Relaxed structures from a DFT study of interstitial N at the Si core of the basal 30° Shockley partial in SiC (P63mc)

They can include metastable forms and reference structures, such as a clean host or a free molecule. Learned potentials proposed many of the starting structures, and made any amorphous part.

The defect in the perfect supercell (C448NSi448, charge +3, net moment 1 μB), relaxed in r2SCAN:
897
Lattice="18.6574 -20.1532 -1.5388 18.6574 20.1532 1.5388 0 0 12.3107" pbc="T T T"
Si 17.728 -17.587 0
C 17.756 -15.717 0
Si 15.975 -15.097 0
Si 21.321 -15.109 0
C 15.986 -13.218 0
C 21.321 -13.228 0
Si 14.207 -12.588 0
Si 19.544 -12.589 0
Si 24.878 -12.595 -0.001
C 14.214 -10.697 0
C 19.546 -10.699 0
C 24.876 -10.703 0
Si 10.662 -10.078 0
Si 15.991 -10.072 0.001
Si 21.323 -10.075 0
Si 26.654 -10.078 0.001
C 10.665 -8.19 -0.001
C 15.993 -8.187 0
C 21.323 -8.189 0
C 26.653 -8.19 0
Si 7.118 -7.569 -0.002
Si 12.442 -7.557 0
Si 17.77 -7.555 0
Si 23.1 -7.558 0.001
Si 28.429 -7.559 0.001
C 7.124 -5.674 -0.003
C 12.444 -5.664 -0.001
C 17.771 -5.663 0
C 23.099 -5.665 0
C 28.428 -5.664 0.001
Si 5.355 -5.063 -0.004
Si 10.67 -5.042 -0.002
Si 15.995 -5.038 -0.001
Si 21.322 -5.039 -0.001
Si 26.649 -5.04 0
Si 31.978 -5.041 0
C 5.362 -3.17 -0.004
C 10.671 -3.153 -0.001
C 15.995 -3.151 0
C 21.322 -3.152 0
C 26.65 -3.152 0.001
C 31.98 -3.15 0
Si 3.6 -2.567 -0.013
Si 8.899 -2.524 -0.003
Si 14.22 -2.519 -0.001
Si 19.545 -2.519 -0.001
Si 24.872 -2.52 0
Si 30.196 -2.52 0
C 3.614 -0.655 -0.035
C 8.895 -0.628 -0.003
C 14.218 -0.625 -0.001
C 19.544 -0.626 0
C 24.87 -0.626 0.001
C 30.191 -0.625 0
C 35.453 -0.619 -0.025
Si 15.995 0 0
Si 21.32 -0.001 0.001
Si 26.644 -0.001 0.001
C 15.095 -15.731 1.541
C 20.428 -15.743 1.536
Si 18.651 -15.1 1.541
C 13.322 -13.223 1.539
C 18.655 -13.221 1.54
C 23.987 -13.229 1.538
Si 16.875 -12.587 1.539
Si 22.212 -12.593 1.539
C 11.549 -10.701 1.539
C 16.88 -10.697 1.539
C 22.211 -10.702 1.539
Si 13.325 -10.074 1.54
Si 18.657 -10.073 1.54
Si 23.989 -10.077 1.539
C 8.002 -8.195 1.539
C 13.328 -8.187 1.539
C 18.658 -8.188 1.539
C 23.988 -8.191 1.539
C 29.318 -8.189 1.539
Si 9.78 -7.562 1.539
Si 15.106 -7.555 1.539
Si 20.435 -7.556 1.539
Si 25.764 -7.559 1.54
C 9.783 -5.667 1.538
C 15.107 -5.663 1.538
C 20.435 -5.664 1.539
C 25.764 -5.665 1.539
C 31.094 -5.663 1.539
Si 8.011 -5.049 1.538
Si 13.332 -5.039 1.538
Si 18.658 -5.038 1.538
Si 23.986 -5.04 1.539
Si 29.313 -5.041 1.539
C 8.013 -3.158 1.538
C 13.332 -3.151 1.538
C 18.659 -3.151 1.539
C 23.986 -3.152 1.539
C 29.314 -3.151 1.54
Si 6.246 -2.535 1.538
Si 11.559 -2.521 1.538
Si 16.882 -2.519 1.538
Si 22.209 -2.52 1.539
Si 27.534 -2.52 1.539
Si 32.856 -2.519 1.539
C 1.348 -0.941 1.539
C 6.241 -0.634 1.538
C 11.556 -0.626 1.538
C 16.881 -0.625 1.538
C 22.208 -0.626 1.539
C 27.532 -0.626 1.54
C 32.841 -0.622 1.54
N 0.293 -0.241 1.54
Si 2.954 0.032 1.538
Si 8.023 -0.002 1.538
Si 13.334 0 1.539
Si 18.658 -0.001 1.539
Si 23.983 -0.002 1.54
Si 29.302 0 1.54
Si 34.587 0.018 1.54
C 2.659 1.867 1.539
C 8.002 1.885 1.538
C 13.329 1.888 1.538
C 18.656 1.887 1.539
C 23.983 1.886 1.539
C 29.309 1.888 1.54
C 34.63 1.898 1.539
Si 4.464 2.532 1.538
Si 9.783 2.52 1.538
Si 15.106 2.519 1.539
Si 20.433 2.518 1.54
Si 25.758 2.518 1.54
Si 31.08 2.524 1.54
C 4.439 4.413 1.538
C 9.774 4.413 1.538
C 15.104 4.414 1.538
C 20.433 4.412 1.539
C 25.761 4.412 1.539
C 31.089 4.416 1.539
Si 8 5.039 1.538
Si 13.328 5.038 1.538
Si 18.656 5.036 1.538
Si 23.984 5.035 1.538
Si 29.309 5.04 1.539
C 7.996 6.925 1.538
C 13.327 6.926 1.539
C 18.657 6.925 1.539
C 23.987 6.923 1.539
C 29.315 6.926 1.539
Si 11.55 7.557 1.538
Si 16.879 7.555 1.538
Si 22.21 7.552 1.538
Si 27.538 7.556 1.538
C 22.213 9.447 1.538
C 27.542 9.449 1.538
C 11.55 9.452 1.539
C 16.88 9.451 1.539
Si 13.326 10.075 1.539
Si 18.657 10.067 1.539
Si 23.992 10.064 1.536
C 13.326 11.965 1.539
C 18.658 11.96 1.538
C 23.997 11.951 1.534
Si 15.101 12.592 1.539
Si 20.439 12.573 1.536
C 15.103 14.492 1.54
C 20.443 14.473 1.538
Si 18.659 15.073 1.533
C 18.666 16.994 1.541
Si 16.868 17.627 1.539
C 18.621 -18.197 1.563
Si 20.432 -17.628 1.551
Si 17.733 -17.581 3.116
C 17.756 -15.711 3.086
Si 15.974 -15.096 3.081
Si 21.323 -15.111 3.078
C 15.986 -13.217 3.079
C 21.321 -13.228 3.077
Si 14.207 -12.587 3.078
Si 19.545 -12.588 3.078
Si 24.878 -12.595 3.077
C 14.213 -10.697 3.078
C 19.546 -10.699 3.078
C 24.876 -10.703 3.078
Si 10.662 -10.078 3.079
Si 15.991 -10.072 3.079
Si 21.323 -10.075 3.078
Si 26.654 -10.078 3.078
C 10.665 -8.19 3.078
C 15.993 -8.187 3.077
C 21.323 -8.189 3.078
C 26.653 -8.19 3.078
Si 7.118 -7.569 3.079
Si 12.442 -7.557 3.078
Si 17.77 -7.555 3.078
Si 23.1 -7.558 3.078
Si 28.429 -7.559 3.079
C 7.124 -5.674 3.079
C 12.444 -5.664 3.078
C 17.771 -5.663 3.077
C 23.099 -5.665 3.078
C 28.428 -5.664 3.078
Si 5.355 -5.063 3.08
Si 10.67 -5.042 3.077
Si 15.995 -5.038 3.077
Si 21.322 -5.039 3.077
Si 26.649 -5.04 3.078
Si 31.978 -5.041 3.078
C 5.362 -3.17 3.081
C 10.671 -3.153 3.078
C 15.995 -3.15 3.077
C 21.322 -3.152 3.078
C 26.65 -3.152 3.079
C 31.98 -3.15 3.079
Si 3.6 -2.567 3.09
Si 8.899 -2.524 3.079
Si 14.22 -2.519 3.077
Si 19.545 -2.519 3.077
Si 24.872 -2.52 3.078
Si 30.196 -2.52 3.079
C 3.614 -0.655 3.112
C 8.895 -0.628 3.079
C 14.218 -0.625 3.077
C 19.544 -0.626 3.078
C 24.87 -0.626 3.078
C 30.191 -0.625 3.08
C 35.453 -0.619 3.104
Si 5.398 -0.002 3.094
Si 10.674 -0.001 3.078
Si 15.995 0 3.078
Si 21.32 -0.001 3.078
Si 26.644 -0.001 3.079
Si 31.954 0.004 3.083
C 5.337 1.882 3.078
C 10.665 1.887 3.077
C 15.993 1.888 3.077
C 21.32 1.886 3.078
C 26.646 1.886 3.078
C 31.97 1.891 3.08
Si 7.122 2.522 3.078
Si 12.444 2.52 3.078
Si 17.77 2.519 3.078
Si 23.096 2.518 3.078
Si 28.42 2.52 3.079
Si 33.736 2.534 3.084
C 7.108 4.412 3.077
C 12.439 4.414 3.077
C 17.768 4.413 3.077
C 23.097 4.412 3.078
C 28.425 4.413 3.078
Si 5.334 5.041 3.079
Si 10.664 5.038 3.077
Si 15.992 5.037 3.077
Si 21.32 5.035 3.077
Si 26.647 5.037 3.078
Si 31.971 5.045 3.079
C 10.662 6.926 3.078
C 15.992 6.926 3.078
C 21.322 6.924 3.078
C 26.651 6.924 3.078
Si 8.886 7.558 3.077
Si 14.215 7.556 3.077
Si 19.545 7.553 3.077
Si 24.875 7.552 3.077
Si 30.201 7.56 3.078
C 19.546 9.449 3.078
C 24.878 9.446 3.078
C 8.884 9.451 3.078
C 14.215 9.452 3.078
Si 10.661 10.075 3.078
Si 15.991 10.071 3.078
Si 21.326 10.064 3.078
Si 26.656 10.07 3.078
C 15.991 11.963 3.078
C 21.33 11.955 3.078
Si 12.436 12.594 3.078
Si 17.767 12.581 3.078
Si 23.12 12.562 3.078
C 23.14 14.448 3.077
C 17.769 14.484 3.078
Si 21.374 15.024 3.077
Si 15.987 15.109 3.078
C 21.42 16.895 3.078
C 15.99 17.011 3.078
Si 19.647 17.348 3.078
Si 37.107 0.14 3.257
C 18.648 -18.256 4.619
Si 20.431 -17.625 4.62
C 15.093 -15.731 4.619
C 20.429 -15.737 4.615
Si 18.654 -15.097 4.623
C 13.322 -13.223 4.617
C 18.656 -13.218 4.618
C 23.987 -13.229 4.616
Si 16.876 -12.586 4.617
Si 22.212 -12.594 4.616
C 11.549 -10.7 4.617
C 16.88 -10.697 4.617
C 22.211 -10.702 4.616
Si 13.326 -10.074 4.617
Si 18.657 -10.072 4.617
Si 23.988 -10.077 4.617
C 8.001 -8.193 4.618
C 13.329 -8.188 4.617
C 18.658 -8.187 4.616
C 23.988 -8.191 4.617
C 29.318 -8.189 4.617
Si 9.779 -7.561 4.618
Si 15.106 -7.555 4.617
Si 20.436 -7.556 4.617
Si 25.764 -7.559 4.617
C 9.782 -5.666 4.617
C 15.107 -5.662 4.616
C 20.435 -5.664 4.616
C 25.764 -5.665 4.617
C 31.094 -5.663 4.617
Si 8.009 -5.047 4.618
Si 13.332 -5.039 4.616
Si 18.659 -5.038 4.616
Si 23.986 -5.04 4.616
Si 29.314 -5.041 4.617
C 8.01 -3.156 4.619
C 13.332 -3.151 4.616
C 18.659 -3.151 4.616
C 23.986 -3.152 4.617
C 29.314 -3.151 4.618
Si 6.242 -2.532 4.623
Si 11.558 -2.52 4.617
Si 16.883 -2.519 4.616
Si 22.209 -2.52 4.616
Si 27.534 -2.521 4.617
Si 32.86 -2.522 4.619
C 0.87 -0.611 4.577
C 6.241 -0.634 4.629
C 11.556 -0.626 4.617
C 16.882 -0.625 4.616
C 22.207 -0.626 4.617
C 27.532 -0.626 4.618
C 32.837 -0.625 4.627
Si 2.67 0.008 4.617
Si 8.02 -0.001 4.622
Si 13.334 0 4.617
Si 18.658 -0.001 4.617
Si 23.982 -0.002 4.618
Si 29.302 0 4.619
C 2.663 1.886 4.615
C 8.001 1.886 4.617
C 13.329 1.888 4.616
C 18.656 1.887 4.616
C 23.983 1.886 4.617
C 29.308 1.888 4.618
C 34.629 1.899 4.626
Si 4.449 2.522 4.619
Si 9.781 2.52 4.617
Si 15.106 2.519 4.617
Si 20.433 2.518 4.617
Si 25.758 2.518 4.617
Si 31.078 2.525 4.62
C 4.44 4.411 4.615
C 9.774 4.413 4.616
C 15.104 4.414 4.616
C 20.433 4.412 4.617
C 25.761 4.412 4.617
C 31.088 4.417 4.618
Si 8 5.039 4.617
Si 13.328 5.038 4.616
Si 18.656 5.036 4.616
Si 23.984 5.035 4.616
Si 29.309 5.04 4.617
C 7.996 6.925 4.616
C 13.327 6.926 4.617
C 18.657 6.925 4.617
C 23.987 6.923 4.617
C 29.315 6.927 4.617
Si 11.55 7.557 4.616
Si 16.879 7.555 4.616
Si 22.21 7.552 4.617
Si 27.538 7.556 4.617
C 22.213 9.447 4.618
C 27.542 9.449 4.617
C 11.55 9.452 4.617
C 16.88 9.451 4.617
Si 13.326 10.075 4.617
Si 18.657 10.067 4.617
Si 23.992 10.064 4.62
C 13.326 11.965 4.617
C 18.658 11.96 4.617
C 23.997 11.951 4.621
Si 15.101 12.592 4.617
Si 20.439 12.573 4.62
C 15.103 14.492 4.617
C 20.443 14.473 4.617
Si 18.659 15.073 4.622
C 18.666 16.994 4.615
Si 16.868 17.627 4.617
Si 34.584 0.012 4.657
Si 17.754 -17.619 6.156
C 17.762 -15.731 6.155
Si 15.981 -15.103 6.155
Si 21.323 -15.11 6.155
C 15.988 -13.22 6.156
C 21.321 -13.226 6.155
Si 14.209 -12.589 6.155
Si 19.546 -12.586 6.155
Si 24.877 -12.596 6.155
C 14.214 -10.698 6.156
C 19.546 -10.697 6.156
C 24.876 -10.703 6.155
Si 10.662 -10.077 6.156
Si 15.991 -10.072 6.156
Si 21.324 -10.075 6.156
Si 26.653 -10.078 6.156
C 10.665 -8.19 6.156
C 15.993 -8.187 6.155
C 21.323 -8.189 6.155
C 26.653 -8.19 6.155
Si 7.113 -7.563 6.156
Si 12.442 -7.557 6.156
Si 17.77 -7.555 6.156
Si 23.1 -7.558 6.156
Si 28.429 -7.559 6.156
C 7.113 -5.666 6.155
C 12.444 -5.663 6.155
C 17.771 -5.663 6.155
C 23.099 -5.664 6.155
C 28.428 -5.664 6.156
Si 5.339 -5.047 6.156
Si 10.669 -5.041 6.155
Si 15.995 -5.038 6.154
Si 21.322 -5.039 6.155
Si 26.649 -5.041 6.156
Si 31.979 -5.042 6.156
C 5.335 -3.154 6.155
C 10.67 -3.152 6.156
C 15.996 -3.151 6.155
C 21.322 -3.152 6.156
C 26.649 -3.152 6.156
C 31.98 -3.151 6.157
Si 3.562 -2.524 6.158
Si 8.897 -2.523 6.157
Si 14.22 -2.519 6.154
Si 19.546 -2.519 6.155
Si 24.871 -2.521 6.155
Si 30.197 -2.521 6.157
C 3.546 -0.627 6.151
C 8.894 -0.628 6.159
C 14.219 -0.625 6.155
C 19.544 -0.626 6.155
C 24.869 -0.627 6.156
C 30.19 -0.625 6.159
C 35.526 -0.62 6.158
Si 5.337 -0.001 6.157
Si 10.673 -0.001 6.157
Si 15.996 0 6.155
Si 21.32 -0.001 6.156
Si 26.642 -0.002 6.157
Si 31.954 0.004 6.165
Si 37.297 0.012 6.169
C 5.33 1.884 6.155
C 10.665 1.887 6.155
C 15.993 1.888 6.155
C 21.32 1.886 6.155
C 26.645 1.886 6.156
C 31.968 1.891 6.159
Si 7.113 2.519 6.156
Si 12.443 2.52 6.155
Si 17.77 2.519 6.156
Si 23.096 2.518 6.156
Si 28.418 2.521 6.157
Si 33.735 2.534 6.164
C 7.107 4.411 6.154
C 12.439 4.414 6.155
C 17.768 4.413 6.155
C 23.097 4.412 6.156
C 28.424 4.414 6.156
Si 5.333 5.039 6.155
Si 10.664 5.038 6.155
Si 15.992 5.037 6.155
Si 21.32 5.035 6.155
Si 26.646 5.037 6.155
Si 31.97 5.046 6.157
C 10.662 6.926 6.155
C 15.992 6.926 6.155
C 21.321 6.924 6.156
C 26.651 6.924 6.156
Si 8.885 7.557 6.155
Si 14.215 7.557 6.155
Si 19.545 7.553 6.155
Si 24.875 7.553 6.156
Si 30.201 7.56 6.156
C 19.546 9.45 6.156
C 24.878 9.446 6.158
C 8.884 9.451 6.155
C 14.215 9.452 6.155
Si 10.661 10.075 6.156
Si 15.991 10.072 6.156
Si 21.325 10.067 6.157
Si 26.656 10.071 6.157
C 15.992 11.965 6.155
C 21.327 11.958 6.158
Si 12.436 12.594 6.156
Si 17.768 12.585 6.158
Si 23.106 12.584 6.156
C 17.769 14.488 6.159
C 23.106 14.485 6.154
Si 15.987 15.109 6.157
Si 21.33 15.099 6.157
C 15.993 17.003 6.155
C 21.327 17.002 6.153
Si 19.55 17.629 6.153
C 18.648 -18.256 7.692
Si 20.431 -17.625 7.69
C 15.093 -15.731 7.692
C 20.429 -15.737 7.695
Si 18.654 -15.097 7.688
C 13.322 -13.223 7.694
C 18.656 -13.218 7.693
C 23.987 -13.229 7.694
Si 16.876 -12.586 7.693
Si 22.212 -12.594 7.694
C 11.55 -10.7 7.694
C 16.88 -10.697 7.694
C 22.211 -10.702 7.695
Si 13.326 -10.074 7.694
Si 18.657 -10.072 7.695
Si 23.988 -10.077 7.695
C 7.999 -8.191 7.694
C 13.329 -8.188 7.694
C 18.658 -8.187 7.694
C 23.988 -8.191 7.694
C 29.318 -8.19 7.694
Si 9.777 -7.559 7.694
Si 15.106 -7.555 7.694
Si 20.436 -7.556 7.695
Si 25.764 -7.559 7.695
C 9.778 -5.664 7.694
C 15.107 -5.662 7.694
C 20.435 -5.664 7.694
C 25.764 -5.665 7.695
C 31.094 -5.664 7.695
Si 8.004 -5.043 7.693
Si 13.332 -5.039 7.693
Si 18.659 -5.038 7.693
Si 23.986 -5.04 7.694
Si 29.314 -5.041 7.695
C 8.002 -3.153 7.693
C 13.333 -3.151 7.694
C 18.659 -3.151 7.694
C 23.986 -3.152 7.695
C 29.314 -3.152 7.695
Si 6.228 -2.524 7.693
Si 11.559 -2.52 7.693
Si 16.883 -2.519 7.693
Si 22.208 -2.52 7.694
Si 27.534 -2.521 7.695
Si 32.864 -2.52 7.695
C 0.886 -0.622 7.694
C 6.218 -0.628 7.694
C 11.557 -0.626 7.694
C 16.882 -0.625 7.694
C 22.207 -0.626 7.695
C 27.53 -0.626 7.695
C 32.86 -0.622 7.695
Si 2.667 0.004 7.694
Si 8.004 -0.002 7.694
Si 13.334 0 7.694
Si 18.658 -0.001 7.695
Si 23.982 -0.002 7.695
Si 29.299 0 7.696
Si 34.629 0.008 7.695
C 2.662 1.889 7.694
C 7.997 1.885 7.694
C 13.329 1.888 7.693
C 18.657 1.887 7.694
C 23.983 1.886 7.695
C 29.306 1.888 7.695
C 34.637 1.895 7.695
Si 4.444 2.522 7.694
Si 9.778 2.519 7.694
Si 15.107 2.52 7.694
Si 20.433 2.518 7.695
Si 25.758 2.518 7.695
Si 31.076 2.526 7.695
C 4.44 4.412 7.694
C 9.773 4.413 7.693
C 15.104 4.414 7.694
C 20.433 4.412 7.694
C 25.76 4.412 7.695
C 31.086 4.417 7.695
Si 7.998 5.038 7.693
Si 13.328 5.038 7.693
Si 18.656 5.036 7.694
Si 23.983 5.035 7.694
Si 29.308 5.041 7.694
C 7.996 6.924 7.694
C 13.327 6.926 7.694
C 18.657 6.926 7.694
C 23.986 6.923 7.695
C 29.315 6.927 7.695
Si 11.55 7.557 7.694
Si 16.88 7.556 7.694
Si 22.21 7.553 7.694
Si 27.538 7.556 7.694
C 22.212 9.448 7.695
C 27.542 9.45 7.695
C 11.55 9.452 7.694
C 16.881 9.452 7.694
Si 13.326 10.075 7.695
Si 18.658 10.071 7.695
Si 23.99 10.07 7.695
C 13.326 11.965 7.694
C 18.659 11.964 7.695
C 23.992 11.961 7.695
Si 15.101 12.593 7.695
Si 20.437 12.588 7.695
C 15.103 14.491 7.695
C 20.437 14.489 7.694
Si 18.661 15.111 7.696
C 18.659 17.01 7.69
Si 16.875 17.633 7.696
Si 17.733 -17.581 9.195
C 17.756 -15.711 9.224
Si 15.974 -15.096 9.23
Si 21.323 -15.111 9.232
C 15.986 -13.217 9.233
C 21.321 -13.228 9.234
Si 14.207 -12.587 9.233
Si 19.545 -12.588 9.232
Si 24.878 -12.595 9.232
C 14.214 -10.697 9.233
C 19.546 -10.699 9.233
C 24.876 -10.703 9.233
Si 10.662 -10.077 9.233
Si 15.991 -10.072 9.233
Si 21.323 -10.075 9.233
Si 26.654 -10.078 9.234
C 10.665 -8.19 9.232
C 15.993 -8.187 9.233
C 21.323 -8.189 9.233
C 26.653 -8.19 9.233
Si 7.113 -7.563 9.232
Si 12.442 -7.557 9.233
Si 17.77 -7.555 9.233
Si 23.1 -7.558 9.234
Si 28.429 -7.559 9.234
C 7.113 -5.666 9.232
C 12.444 -5.663 9.232
C 17.771 -5.663 9.233
C 23.099 -5.665 9.233
C 28.428 -5.664 9.234
Si 5.339 -5.047 9.231
Si 10.669 -5.041 9.231
Si 15.995 -5.038 9.232
Si 21.322 -5.039 9.232
Si 26.649 -5.041 9.233
Si 31.979 -5.042 9.233
C 5.335 -3.154 9.233
C 10.67 -3.152 9.231
C 15.996 -3.151 9.233
C 21.322 -3.152 9.233
C 26.649 -3.152 9.234
C 31.98 -3.151 9.233
Si 3.562 -2.524 9.23
Si 8.897 -2.523 9.229
Si 14.22 -2.519 9.232
Si 19.546 -2.519 9.232
Si 24.871 -2.521 9.233
Si 30.197 -2.521 9.233
C 3.547 -0.627 9.237
C 8.894 -0.628 9.228
C 14.219 -0.625 9.232
C 19.544 -0.626 9.233
C 24.869 -0.627 9.234
C 30.19 -0.625 9.231
C 35.526 -0.62 9.232
Si 5.337 -0.001 9.23
Si 10.673 -0.001 9.231
Si 15.996 0 9.233
Si 21.32 -0.001 9.234
Si 26.642 -0.002 9.235
Si 31.954 0.004 9.225
Si 37.297 0.012 9.22
C 5.33 1.884 9.233
C 10.665 1.887 9.232
C 15.993 1.888 9.232
C 21.32 1.886 9.233
C 26.645 1.886 9.234
C 31.968 1.891 9.231
Si 7.113 2.519 9.232
Si 12.443 2.52 9.232
Si 17.77 2.519 9.233
Si 23.096 2.518 9.234
Si 28.418 2.521 9.234
Si 33.736 2.534 9.226
C 7.107 4.411 9.232
C 12.439 4.414 9.232
C 17.768 4.413 9.233
C 23.096 4.412 9.233
C 28.424 4.414 9.234
Si 5.333 5.039 9.232
Si 10.664 5.038 9.232
Si 15.992 5.037 9.232
Si 21.32 5.035 9.232
Si 26.646 5.037 9.233
Si 31.971 5.046 9.232
C 10.662 6.926 9.233
C 15.992 6.926 9.233
C 21.321 6.924 9.233
C 26.65 6.925 9.233
Si 8.885 7.557 9.232
Si 14.215 7.557 9.232
Si 19.545 7.555 9.232
Si 24.874 7.554 9.233
Si 30.201 7.56 9.233
C 24.877 9.449 9.233
C 8.884 9.45 9.233
C 14.215 9.453 9.233
C 19.546 9.451 9.233
Si 10.661 10.075 9.234
Si 15.992 10.074 9.234
Si 21.324 10.071 9.233
Si 26.655 10.073 9.233
C 15.993 11.966 9.233
C 21.325 11.963 9.233
Si 12.436 12.593 9.234
Si 17.769 12.593 9.233
Si 23.104 12.589 9.233
C 17.771 14.495 9.233
C 23.103 14.488 9.233
Si 15.989 15.112 9.233
Si 21.329 15.107 9.233
C 15.99 17.005 9.233
C 21.325 17.002 9.233
Si 19.549 17.63 9.233
C 18.621 -18.197 10.748
Si 34.584 0.012 10.733
Si 20.432 -17.628 10.759
C 15.095 -15.731 10.771
C 20.428 -15.743 10.774
Si 18.651 -15.1 10.769
C 13.322 -13.223 10.772
C 18.655 -13.221 10.771
C 23.987 -13.229 10.772
Si 16.876 -12.587 10.771
Si 22.212 -12.593 10.771
C 11.549 -10.701 10.772
C 16.88 -10.697 10.772
C 22.211 -10.702 10.772
Si 13.325 -10.074 10.772
Si 18.657 -10.073 10.772
Si 23.989 -10.077 10.772
C 8.001 -8.193 10.769
C 13.329 -8.187 10.771
C 18.658 -8.188 10.772
C 23.988 -8.19 10.772
C 29.318 -8.189 10.772
Si 9.779 -7.561 10.771
Si 15.106 -7.555 10.772
Si 20.435 -7.556 10.772
Si 25.764 -7.559 10.773
C 9.782 -5.666 10.77
C 15.107 -5.663 10.771
C 20.435 -5.664 10.772
C 25.763 -5.665 10.772
C 31.094 -5.663 10.772
Si 8.01 -5.047 10.768
Si 13.332 -5.039 10.77
Si 18.658 -5.038 10.771
Si 23.986 -5.04 10.772
Si 29.314 -5.041 10.772
C 8.011 -3.156 10.768
C 13.332 -3.151 10.771
C 18.659 -3.151 10.772
C 23.986 -3.152 10.773
C 29.314 -3.152 10.772
Si 6.242 -2.532 10.764
Si 11.558 -2.52 10.77
Si 16.883 -2.519 10.771
Si 22.209 -2.52 10.772
Si 27.534 -2.521 10.772
Si 32.86 -2.522 10.771
C 0.871 -0.611 10.812
C 6.241 -0.634 10.758
C 11.556 -0.626 10.77
C 16.882 -0.625 10.772
C 22.207 -0.626 10.772
C 27.532 -0.626 10.772
C 32.838 -0.625 10.763
Si 2.671 0.008 10.771
Si 8.02 -0.001 10.765
Si 13.334 0 10.771
Si 18.658 -0.001 10.773
Si 23.982 -0.002 10.773
Si 29.302 0 10.772
C 2.663 1.886 10.773
C 8.001 1.886 10.77
C 13.329 1.888 10.771
C 18.656 1.887 10.772
C 23.983 1.886 10.773
C 29.308 1.888 10.772
C 34.629 1.899 10.764
Si 4.449 2.522 10.769
Si 9.781 2.52 10.771
Si 15.106 2.52 10.772
Si 20.433 2.518 10.773
Si 25.758 2.518 10.773
Si 31.078 2.525 10.771
C 4.44 4.411 10.772
C 9.774 4.413 10.771
C 15.104 4.414 10.771
C 20.433 4.412 10.772
C 25.76 4.412 10.772
C 31.088 4.417 10.772
Si 8 5.039 10.77
Si 13.328 5.038 10.771
Si 18.656 5.036 10.771
Si 23.983 5.035 10.771
Si 29.309 5.04 10.772
C 7.996 6.925 10.771
C 13.327 6.926 10.771
C 18.657 6.926 10.772
C 23.986 6.923 10.772
C 29.315 6.927 10.772
Si 11.55 7.557 10.771
Si 16.88 7.556 10.771
Si 22.21 7.553 10.771
Si 27.538 7.556 10.771
C 22.212 9.448 10.771
C 27.543 9.45 10.771
C 11.55 9.452 10.772
C 16.881 9.452 10.772
Si 13.326 10.075 10.772
Si 18.658 10.071 10.772
Si 23.99 10.07 10.771
C 13.326 11.965 10.772
C 18.659 11.964 10.771
C 23.991 11.961 10.771
Si 15.101 12.593 10.772
Si 20.437 12.588 10.771
C 15.103 14.491 10.772
C 20.437 14.489 10.772
Si 18.661 15.111 10.77
C 18.659 17.01 10.777
Si 16.875 17.633 10.771
Si 37.108 0.141 12.132
Si 5.398 -0.002 12.294
Si 10.674 -0.001 12.309
Si 31.954 0.004 12.308
C 5.337 1.882 12.309
C 10.665 1.887 12.309
C 15.993 1.888 12.31
C 21.32 1.886 12.311
C 26.646 1.886 12.311
C 31.97 1.891 12.31
Si 7.122 2.522 12.309
Si 12.444 2.52 12.31
Si 17.77 2.519 12.311
Si 23.096 2.518 12.312
Si 28.42 2.52 12.312
Si 33.736 2.534 12.305
C 7.108 4.412 12.31
C 12.439 4.414 12.31
C 17.768 4.413 12.31
C 23.097 4.412 12.311
C 28.425 4.413 12.311
Si 5.334 5.041 12.307
Si 10.664 5.038 12.309
Si 15.992 5.037 12.31
Si 21.32 5.035 12.31
Si 26.647 5.037 12.311
Si 31.971 5.045 12.31
C 10.662 6.926 12.31
C 15.992 6.926 12.31
C 21.322 6.924 12.31
C 26.651 6.924 12.311
Si 8.886 7.558 12.31
Si 14.215 7.557 12.31
Si 19.545 7.553 12.31
Si 24.875 7.552 12.309
Si 30.201 7.56 12.31
C 19.546 9.45 12.31
C 24.878 9.446 12.308
C 8.884 9.451 12.311
C 14.215 9.452 12.311
Si 10.661 10.075 12.311
Si 15.991 10.073 12.311
Si 21.325 10.067 12.309
Si 26.656 10.071 12.31
C 15.992 11.965 12.311
C 21.327 11.958 12.308
Si 12.436 12.594 12.311
Si 17.768 12.585 12.309
Si 23.106 12.584 12.31
C 17.769 14.488 12.307
C 23.106 14.485 12.311
Si 15.987 15.109 12.31
Si 21.33 15.099 12.308
C 15.993 17.003 12.312
C 21.327 17.002 12.312
Si 19.551 17.629 12.313
